a free-standing (-101) film of 8 cation layers cut from monoclinic (P21/c) HfO2, at +1.5% biaxial strain, bare
functional: HSE06 on r²SCAN+rVV10 geometries
remark: not checked against measurements
surface energy (mean of both faces, relative to the equally strained crystal): 1.42 J/m²
energy relative to the bulk monoclinic (P21/c) phase without strain: 417.4 meV per cation
energy of the equally strained crystal that it was cut from relative to the bulk monoclinic (P21/c) phase without strain: 21.4 meV per cation
magnitude of the difference between its faces' vacuum levels: 0.00 eV

gaseous GeFBr, name: bromofluorogermylene
functional: r²SCAN-D4//ωB97X-D3(BJ)
remark: not checked against measurements
adiabatic ionization energy: 10.25 eV
vertical electron affinity: 1.09 eV
adiabatic electron affinity: 1.32 eV
anion vertical detachment energy: 1.50 eV

low-density amorphous InGaZnO₄ (5.24 g/cm³), O atom (neighbours Ga at 1.86 Å (which has 4 O), In at 2.19 Å (5 O), In at 2.33 Å (5 O), In at 2.36 Å (5 O)), defect-free, quenched sample 5
functional: r2SCAN meta-GGA
remark: not checked against measurements; a learned potential made the glass
initial-state O 1s binding-energy shift (relative to its element's mean in the defect-free film): 0.01 eV

interstitial Ga in amorphous Al₂O₃, mean over cells' lowest sites
functional: PBEsol on r²SCAN geometries
remark: not checked against measurements; a learned potential made the glass; this method may prefer other sites
transition level above valence band (+3/+1): 1.44 eV

Si DB with N_2O backbonding near the Si₄O₅N₂/Si(001) interface, 4.1 Å into the amorphous Si4O5N2 from interface 1, total charge 0, reaction: Si-Cl + H2O → Si-OH + HCl
functional: RPBE
remark: one path at one site in one model; an end point may not be fully relaxed; the path dips below its start; not checked against measurements
energy of the initial state relative to the neutral passivated site alone and H2O in the gas: 0.46 eV

zinc-blende BP (F4̄3m), Wᵢ defect
functional: r²SCAN with HSE06 band edges
remark: a lower state may be missing
zero phonon line (electron capture at charge +1): 1.16 eV

gas-phase reaction Al(CH3)2Cp → Al(CH2)Cp + CH4
functional: CCSD(T)//PBE0-D3(BJ)
remark: not checked against measurements
reaction enthalpy at 298 K: 222.8 kJ/mol

organosilicate glass (SiCOH) in porous form (methyl:Si = 2:3, cell formula Si₂₇C₁₈O₄₅H₅₄), one Kr atom, at one cell's lowest site, centred 3.05 Å from the nearest atom of the undisturbed glass, closest contact Kr to H 3.11 Å
functional: r²SCAN on r²SCAN+rVV10 geometries
remark: not checked against measurements; the glass is a bond-switching model
solution energy (from the free gas, negative if bound): -0.07 eV

Na–S pair (neutral atoms, isolated), lowest electronic state found, relative to the separate atoms
functional: scalar-relativistic Hartree-Fock
remark: not checked against measurements
interaction energy (0.4 Å apart): 853.6 eV
interaction energy (0.45 Å apart): 656.3 eV
interaction energy (0.5 Å apart): 507.7 eV
interaction energy (0.6 Å apart): 286.0 eV
interaction energy (0.7 Å apart): 165.8 eV
interaction energy (0.8 Å apart): 101.0 eV

cubic BAs (F-43m), Cu on B's site, with the pure elements as reservoirs
functional: HSE06 hybrid DFT
remark: not checked against measurements
formation energy with Fermi level in mid gap: 2.35 eV
most stable charge with Fermi level in mid gap: -1 e
formation energy with Fermi level at valence band top (charge +1): 2.58 eV
formation energy with Fermi level at valence band top (charge 0): 2.72 eV
formation energy with Fermi level at valence band top (charge -1): 3.27 eV
formation energy with Fermi level at valence band top (charge -2): 4.48 eV

Pt₂Si (I4/mmm), Si_Pt defect
functional: RPBE + dilute-defect thermodynamics
remark: not checked against measurements
effective formation energy at low temperature (stoichiometric crystal): 2.61 eV

gas-phase reaction AlH2(OH) → AlH(OH) + H
functional: a collision-limit estimate on ωB97M-V//PBE0-D3(BJ)
remark: not checked against measurements
log10 of an upper bound on the high-pressure rate constant in s⁻¹ (200 °C): -23.0
log10 of an upper bound on the high-pressure rate constant in s⁻¹ (300 °C): -16.1
log10 of an upper bound on the high-pressure rate constant in s⁻¹ (400 °C): -11.2

amorphous indium gallium oxide with an atomic In:Ga ratio of 1:1, O atom (of a hydroxyl; neighbours Ga at 2.06 Å (which has 5 O), In at 2.25 Å (5 O); H at 0.980 Å; 0.98 Å from the defect) at interstitial H (charge -1; as a hydroxyl; nearest metals Ga at 2.5 Å, In at 2.6 Å, Ga at 2.8 Å, In at 3.2 Å and In at 3.3 Å)
functional: r2SCAN meta-GGA
remark: such values missed their lab check; a learned potential made the glass; metals trap two of the electrons, and in HSE06 such forms are almost never as stable as charge +1
quadrupole coupling C_Q of ¹⁷O: -5.09 MHz
field-gradient asymmetry η: 0.64

tetragonal ZrO₂:La,Nb (P42/nmc, 3.12% La and 3.12% Nb relative to all cations), stress-free, one quasi-random Zr30LaNbO64 cell
functional: DFT-LDA
remark: the same calculation in r2SCAN+rVV10 missed its lab check
energy relative to the polar Pca21 phase: 4.6 meV per formula unit

BH/Ni(111)
functional: RPBE//rev-vdW-DF2
remark: the same calculation in rev-vdW-DF2 missed its lab check
formation energy (against BH3(g) and H2(g)): -1.13 eV

Cu(OAc) sublimation, chain structure, space group P21/m, 4 formula units per primitive cell
functional: r²SCAN-D4//rev-vdW-DF2
remark: the same calculation in rev-vdW-DF2 missed its lab check on differences between like compounds; a free molecule has an imaginary mode
static sublimation energy (no vibrations): 294.4 kJ/mol
sublimation enthalpy at 298 K: 286.9 kJ/mol
D4 dispersion part of the static sublimation energy: 30.5 kJ/mol